Computed values

At the DFT-r2SCAN level, polar orthorhombic (Pca21) HfO2 with Fe on 6.25% of the cation sites and compensating vacancies on 1.56% of the O sites (stress-free, one quasi-random Hf30Fe2O63 cell, uniform polarization reversal with the polar and spacer layers swapping roles) (remark: the same calculation in r2SCAN+rVV10 missed its lab check; another path to the same state is lower; real films switch at far lower fields) shows an intrinsic coercive field from max. dE/dP along the path, forward switching of 18.5 MV/cm and a backward intrinsic coercive field (maximum-slope estimate from the switching path) of 13.1 MV/cm.

At the r²SCAN on HSE06 geometries level, H at an interstitial site complexed with a Si-site vacancy in alpha-quartz SiO2 (charge +1, spin 1, about C1 symmetry, nucleus: Si with 4 O at 1.58 to 1.69 Å, 3.9 Å from the atom with the most spin) (remark: the isotropic part lacks core polarization) shows a ²⁹Si a_iso of -0.05 MHz and an anisotropic ²⁹Si hyperfine constant b (A∥ = a + 2b) of -0.31 MHz.